Computed values

θ-alumina [#12], Hf replacing Al neighboring Mg replacing Al, charge +1, spin 1/2, on the Al site with 6 O at a mean 1.93 Å and the Al site with 6 O at a mean 1.93 Å, about C1 symmetry, nucleus: Hf with 6 O at 1.96 to 2.16 Å, part of the defect, 4.69 Å from the atom with the most spin / r2SCAN on HSE06 geometries (remark: HSE06, which gave the structure, may spread the hole too far) / net spin on the atom (in its Voronoi cell): 0.000 electrons